Calculated properties

With DFT (r2SCAN), we obtain for Mg6ZrO8 (Fm-3m) a ΔE_f of -2.99 eV/atom.
With r2SCAN+rVV10, we obtain for AgBSe2 (C2/c) a ΔE_f of -0.09 eV/atom.
Calculations on tetragonal Zn2SiS4 (I-42m, No. 121) with DFT (r2SCAN) yield a ΔE_f of -0.88 eV/atom.
Calculations on orthorhombic SiSeS (Ima2, No. 46) with r2SCAN+rVV10 yield a ΔE_f of -0.61 eV/atom.
With r2SCAN+U, we obtain for monoclinic CaNi(SO4)2 (C2/m, No. 12) a ΔE_f of -1.99 eV/atom.
Calculations on cubic Na3PSe4 (I-43m, No. 217) with DFT (r2SCAN) yield a ΔE_f of -0.91 eV/atom.
With r2SCAN+U, we obtain for tetragonal V2MoO6 (P42/mnm, No. 136) a ΔE_f of -2.32 eV/atom.
Calculations on tetragonal PrB2C2 (P4/mbm, No. 127) with DFT (r2SCAN) yield a ΔE_f of -0.48 eV/atom.
With r2SCAN+rVV10, we obtain for monoclinic TaOI2 (C2/m, No. 12) a ΔE_f of -1.47 eV/atom.
With DFT (r2SCAN), we obtain for hexagonal U20Si16C3 (P6/mmm, No. 191) a ΔE_f of -0.38 eV/atom.
With DFT (r2SCAN), we obtain for rhombohedral Cu3TaTeS3 (R3m, No. 160) a ΔE_f of -0.63 eV/atom.
Calculations on orthorhombic Ba2GeTe4 (Ama2, No. 40) with r2SCAN+rVV10 yield a ΔE_f of -1.23 eV/atom.
With r2SCAN+rVV10, we obtain for trigonal Mg3Si2O5(OH)4 (P31m, No. 157) a ΔE_f of -2.46 eV/atom. As measured, Mg3Si2O5(OH)4 (chrysotile) has a formation enthalpy of -4361.7 kJ/mol (298.15 K).
Calculations on orthorhombic ScPdZn (Cmcm, No. 63) with DFT (r2SCAN) yield a ΔE_f of -0.74 eV/atom.
Calculations on monoclinic CuScSeS (C2/m, No. 12) with DFT (r2SCAN) yield a ΔE_f of -1.39 eV/atom.
With DFT (r2SCAN), we obtain for In3GeO6 (Cmc21) a ΔE_f of -1.67 eV/atom.
With r2SCAN+rVV10, we obtain for Cu2Ga2Te3S (C2) a ΔE_f of -0.39 eV/atom.
Calculations on monoclinic ZrSe2S (P21/m, No. 11) with r2SCAN+rVV10 yield a ΔE_f of -1.33 eV/atom.
Calculations on monoclinic KTlO (C2/m, No. 12) with r2SCAN+rVV10 yield a ΔE_f of -1.13 eV/atom.
With r2SCAN+rVV10, we obtain for orthorhombic Ba3ThSe7 (Imm2, No. 44) a ΔE_f of -1.92 eV/atom.
Calculations on monoclinic CaMoN3 (C2/m, No. 12) with DFT (r2SCAN) yield a ΔE_f of -0.76 eV/atom.
With DFT (r2SCAN), we obtain for wurtzite-derived Zn3MoN4 a ΔE_f of -0.36 eV/atom.
Calculations on cubic CaPbF6 (Fm-3m, No. 225) with DFT (r2SCAN) yield a ΔE_f of -2.90 eV/atom.
With DFT (r2SCAN), we obtain for cubic RbSm3F10 (Fm-3m, No. 225) a ΔE_f of -4.28 eV/atom.